DFT results

Compound  Symmetry  Method  Remark  Result
TbNi2O4  Cmcm  PBE+U  -  unit-cell parameter a 3.140 angstrom; unit-cell parameter b 9.802 angstrom; c lattice constant 9.749 angstrom
SnGe2  Pnnm  PET-OMAD-S (machine-learned potential)  doubtful: it relaxed to a cell whose proportions differ from the given one's by over 8%  softest optical mode frequency at q = 0 (negative if unstable) -28.52 cm^-1